Calculated properties

We ran DFT (PBEsol) on Cd2SrBaNa4Sb4 (space group Pm, monoclinic) and found that its isotropic aggregate VS is 1.745 km s⁻¹ and its θD^el is 187.5 K.
When BiNa (space group P4/mmm, tetragonal) is calculated with DFT (PBEsol), the volume is 28 Å^3/atom.
When Cd incorporated on the Al sublattice (CdAl) in Al3Hf4 (space group Cmmm, orthorhombic) (1/12 substitution) is calculated with DFT (PBE), the density of states within about 0.4 eV of the Fermi energy is 0.491 states/eV per atom.
When Al5GaP3As3 (space group P3m1, trigonal) is calculated with GFN1-xTB (tight binding), the elastic stiffness coefficient c44 is 27.83 GPa, the Poisson's ratio νH in the Hill approximation is 0.289 and the estimated Vickers hardness (empirical correlation) is 4.991 GPa.
When ZrHfO4 (100) (space group Pmmn, orthorhombic) (8.9 Å thick film) is calculated with DFT (PBEsol), the specific surface energy is 1.6 J/m².
When Co3Ti3GeSi2 (space group P-62m, hexagonal) is calculated with DFT (PBE), the density of states within about 0.4 eV of the Fermi energy is 0.757 states/eV per atom.
When a neutral Al-site vacancy (VAl) (next to 1 As and 3 P) in Al2In2P3As (space group Pm, monoclinic) (32-atom supercell) is calculated with DFT (PBEsol) (remark: doubtful: the moment doesn't fit the electron count, so bands are partly filled on this k-mesh), the theoretical largest Eg near the Fermi energy is 0.681 eV and the theoretical energy gap between occupied and unoccupied states is 0.000 eV.
When Sb incorporated on the Se sublattice (SbSe) (site 5 of 5) in Sn2TiSSe5 (space group P3m1, trigonal) (1/20 substitution) is calculated with PET-OMat-S+D3(BJ) (machine-learned potential), the substitution energy is 1.4 eV.
We ran DFT (PBE) on a neutral native In interstitial (In_{i}) in In2BAs3 (space group P3m1, trigonal) (biaxially strained by +3% in the (0001) plane (ordered-cell indices), supercell of 24 atoms) and found that its density of states within about 0.4 eV of the Fermi energy is 0.180 states/eV per atom.
When a (010) film of NbMn (about 11 Å thick ({110} on the underlying cubic axes), with Cr for the outermost Mn) is calculated with DFT (PBE), the E_vac − EF is 4.6 eV.
We ran rigid-ion Morse (force field) on alpha-quartz SiO2 (0001) (space group P3121, trigonal) (7.4 Å thick film) and found that its specific surface energy is 2.6 J/m². As measured, SiO2 (quartz, P3121) has a mean surface energy of 0.78 J/m² (powder).
We ran PET-OMAD-S (machine-learned potential) on GeC3Si12 (space group Pm, monoclinic) and found that its volume is 16 Å^3/atom.